[r2SCAN+rVV10] KScSeS (R3m): static dielectric constant ε0 in the Fröhlich polaron model = 13.0
[r2SCAN+rVV10] KScSe2 (R-3m): static dielectric constant ε0 in the Fröhlich polaron model = 13.1
[r²SCAN] Al2Se3 (Cc): static dielectric constant ε0 in the Fröhlich polaron model = 8.4
[r2SCAN+rVV10] KMgP (P4/nmm): static dielectric constant ε0 in the Fröhlich polaron model = 10.0